DFT results

O vacancy with added N near the amorphous SiO2/amorphous InGaZnO4 interface, 1.3 angstroms inside the InGaZnO4 (amorphous) from interface 1 / HISS (remark: one site in one model; a metastable level in HSE06; the glass itself may hold the carrier; the passivant doesn't stay bonded at the defect; includes a wider rearrangement of the stack; an unsure charge correction; the same calculation in HSE06 missed its lab check) / (+4/+3) charge transition level above the VBM of amorphous InGaZnO4 3.35 eV